DFT results

HSE06 gives Re₃As₇ in Im3̄m (r²SCAN geometry) a G/A (ballistic) across (001) of 0.0648 ×10¹⁵ S/m², a G/A (ballistic) across (110) of 0.0653 ×10¹⁵ S/m² and a G/A (ballistic) across (111) of 0.0655 ×10¹⁵ S/m². r²SCAN + spin-orbit coupling predicts that D022-TiGa3 in I4/mmm (remark: not checked against measurements) has a G/A (ballistic) across (001) of 0.496 ×10¹⁵ S/m², a G/A (ballistic) across (100) of 0.548 ×10¹⁵ S/m², a G/A (ballistic) across (110) of 0.499 ×10¹⁵ S/m², a G/A (ballistic) across (101) of 0.549 ×10¹⁵ S/m², a G/A (ballistic) across (111) of 0.505 ×10¹⁵ S/m² and an orientation-averaged ballistic conductance per unit area of 0.525 ×10¹⁵ S/m². HSE06 predicts that SnHf₂C MAX phase (r²SCAN geometry) has a G/A (ballistic) across (0001) of 0.361 ×10¹⁵ S/m², a G/A (ballistic) across (101̄0) of 0.581 ×10¹⁵ S/m², a G/A (ballistic) across (112̄0) of 0.587 ×10¹⁵ S/m² and a G/A (ballistic) across (101̄1) of 0.581 ×10¹⁵ S/m². LAK predicts that InCu₄Ca in F4̄3m (remark: not checked against measurements) has a G/A (ballistic) across (001) of 0.592 ×10¹⁵ S/m², a G/A (ballistic) across (110) of 0.646 ×10¹⁵ S/m², a G/A (ballistic) across (111) of 0.639 ×10¹⁵ S/m² and an orientation-averaged ballistic conductance per unit area of 0.629 ×10¹⁵ S/m². LAK predicts that SnIrY in Pnma (r2SCAN-relaxed structure, b < a < c) has a G/A (ballistic) across (111) of 0.444 ×10¹⁵ S/m². r²SCAN gives Hf3Cu4Si2 in P-62m (r2SCAN structure) a G/A (ballistic) across (0001) of 0.269 ×10¹⁵ S/m², a G/A (ballistic) across (101̄0) of 0.268 ×10¹⁵ S/m², a G/A (ballistic) across (112̄0) of 0.262 ×10¹⁵ S/m² and a G/A (ballistic) across (101̄1) of 0.282 ×10¹⁵ S/m². r²SCAN predicts that fcc Rh (r²SCAN geometry) has a G/A (ballistic) across (001) of 2.38 ×10¹⁵ S/m², a G/A (ballistic) across (110) of 2.32 ×10¹⁵ S/m² and a G/A (ballistic) across (111) of 2.21 ×10¹⁵ S/m². r²SCAN + spin-orbit coupling predicts that Pd₂Y₃ in R3̄ (r²SCAN geometry) (remark: a lower, magnetic state may exist) has a G/A (ballistic) across (0001) of 0.305 ×10¹⁵ S/m², a G/A (ballistic) across (101̄0) of 0.241 ×10¹⁵ S/m², a G/A (ballistic) across (112̄0) of 0.240 ×10¹⁵ S/m² and a G/A (ballistic) across (101̄1) of 0.255 ×10¹⁵ S/m².